Compound, Case, Functional, Remark, Areal density of contacts from the film's Pb to the electrode's Ru [per nm²], Shortest length of contacts from the film's Pb to the electrode's Ru [Å], Mean length of contacts from the film's Pb to the electrode's Ru [Å], Areal density of contacts from the film's Pb to the electrode's Sr [per nm²], Shortest length of contacts from the film's Pb to the electrode's Sr [Å], Mean length of contacts from the film's Pb to the electrode's Sr [Å]
a shorted capacitor of tetragonal (P4mm) PbTiO3 (001) between RuO2-ended SrRuO3(001) electrodes, "17 cation planes thick, ending in PbO, at -1% biaxial strain, cubic perovskite SrRuO3 strained to fit the film, abrupt single-domain model, at the interface that the polarization points toward", r2SCAN+rVV10, not checked against measurements, 27.1, 3.26, 3.26, 6.8, 3.90, 3.90